Simulation summary

* MnAl2TiO6 (space group R3), +0.5% biaxial strain in the (0001) plane: PBEsol (remark: not the ground state) net magnetic moment 0.50 μB/atom
* orthorhombic CdO4V2 (space group Cmcm): r2SCAN (remark: not the ground state; doubtful: it relaxed to a cell whose proportions differ from the given one's by over 8%) net magnetic moment 0.57 μB/atom
* cubic CoCu4Nb (space group F-43m), lattice fixed to that of NbIrCu4: HSE06 net magnetic moment 0.21 μB/atom
* monoclinic Se7TeV2Zr2 (space group Pm): vdW-DF net magnetic moment 0.19 μB/atom
* tetragonal AgAl3Fe2 (space group P4/mmm): HSE03 net magnetic moment 0.18 μB/atom
* Ni7Sn (space group P-6m2), -3.6% biaxial strain in the (0001) plane: PBEsol+SOC net magnetic moment 0.25 μB/atom
* rhombohedral Al2Co5Zr (space group R-3m), lattice fixed to that of VCo5Al2: r²SCAN+rVV10 (remark: doubtful) net magnetic moment 0.77 μB/atom
* tetragonal Co3Fe3Ni (space group I4mm), -2.4% (110) biaxial strain: PBEsol net magnetic moment 1.78 μB/atom
* VO2 (space group Pbcn): r²SCAN+SOC net magnetic moment 0.33 μB/atom
* cubic Fe4Ga3Si (space group Im-3m): MS2 net magnetic moment 0.65 μB/atom
* orthorhombic CoHfMnPt (space group Pmmm), lattice fixed to that of VMnCoPt: PBEsol net magnetic moment 0.45 μB/atom
* trigonal AlCo7NiTa3 (space group P3m1): r2SCAN net magnetic moment 0.96 μB/atom